{"compound": "Na4AuBr3", "space_group": "Cmmm", "method": "PET-OMAD-S (machine-learned potential)", "formation energy [eV/atom]": -1.20}
{"compound": "CuNb3O8", "space_group": "C2/c", "method": "DFT (PBEsol)", "formation energy [eV/atom]": -2.39}
{"compound": "TiSiC2", "space_group": "P3m1", "method": "DFT (PBEsol)", "formation energy [eV/atom]": -0.11}
{"compound": "Y2Pt3PdSi2", "space_group": "P3m1", "method": "TM", "remark": "doubtful: it includes the strain energy of another functional's geometry", "formation energy [eV/atom]": -1.01}
{"compound": "SrLaAl2Si2", "space_group": "P-3m1", "method": "DFT (r2SCAN)", "formation energy [eV/atom]": -0.58}
{"compound": "Hf3VN4", "space_group": "Pmm2", "method": "DFT (PBEsol)", "formation energy [eV/atom]": -1.60}
{"compound": "Cs2AlBr5", "space_group": "P4/mmm", "method": "PET-MAD-S 1.6 (machine-learned potential)", "formation energy [eV/atom]": -1.81}
{"compound": "CaSnS2", "space_group": "P4/mmm", "method": "vdW-DF3-opt2", "formation energy [eV/atom]": -1.46}
{"compound": "ScNaS2", "space_group": "R-3m", "method": "DFT (PBEsol)", "formation energy [eV/atom]": -1.54}
{"compound": "HfV2S4Se2", "space_group": "P-3m1", "method": "DFT (r2SCAN)", "remark": "doubtful: it includes the strain energy of another functional's geometry", "formation energy [eV/atom]": -1.19}
{"compound": "Cs2VOF5", "space_group": "I4mm", "method": "vdW-DF-cx", "formation energy [eV/atom]": -3.09}
{"compound": "TaAu", "space_group": "P4/nmm", "method": "DFT (LDA)", "formation energy [eV/atom]": -0.13}
{"compound": "CuRhF4", "space_group": "Cmmm", "method": "rVV10", "formation energy [eV/atom]": -1.50}
{"compound": "BaMgAg2V2O8", "space_group": "P-3", "method": "SCAN+rVV10", "formation energy [eV/atom]": -2.44}
{"compound": "TaNiAs", "space_group": "P63/mmc", "method": "AM05", "formation energy [eV/atom]": -0.33}
{"compound": "SrYAl2", "space_group": "Amm2", "method": "DFT (PBEsol)", "formation energy [eV/atom]": -0.22}